Simulation summary

## Pt3Ni4Cu (space group I4/mmm)
r²SCAN results
remark: doubtful
Hill-averaged shear modulus GH: 85.73 GPa
polycrystalline Young's modulus (Hill): 227.8 GPa
c11: 317.6 GPa
c12: 171.7 GPa
c13: 186.3 GPa
c33: 276.0 GPa

## Ba2MnPtN (space group P4/mmm), at a pressure of 4 GPa
r²SCAN results
remark: doubtful: differences from other cells or methods may come from unequal k-meshes, smearings or other settings
largest local spin magnetic moment μ_spin: 3.291 μ_B

## Rh4NiCu (space group P3m1), -1.6% uniaxial strain along [0001]
PET-OMat-S (machine-learned potential) results
atomic volume: 13.3 Å³ per atom

## LiAgSc2Se4 (space group I-4)
HISS results
bulk modulus B: 40 GPa

## ZrNbMo2Cr4C4 (space group I4mm), at a pressure of 2.5 GPa
HISS results
atomic volume: 11.1 Å³ per atom

## Rb2NbSeCl5 (space group I4mm)
LAK results
median optical transition energy E_med: 6.980 eV

## Co2Cu2NiAl5 (space group P-1)
HSE results
remark: doubtful: it includes the strain energy of another functional's geometry
formation enthalpy: -0.36 eV per atom

## Ca2ScAg4Ge3 (space group P-4m2)
MACE-MPA-0 (machine-learned potential) results
c44: 22.40 GPa
ν_VRH: 0.332
polycrystalline longitudinal elastic wave velocity vl: 3.806 km/s
aggregate shear-wave velocity VS: 1.909 km/s
Debye temperature (elastic): 228.2 K

## MnFeCo20Ni2 (space group Amm2)
BEEF-vdW results
remark: doubtful: it includes the strain energy of another functional's geometry
formation enthalpy: 0.06 eV per atom

## CsKNa2Mg4P4 (space group I4mm)
M06-SX results
calculated smallest direct gap: 1.900 eV

## Na2ThF6 (space group Immm)
LDA+U results
calculated smallest direct gap: 6.546 eV

## InFeTiO5 (space group P-1)
PBE+U results
atomic volume: 11.6 Å³ per atom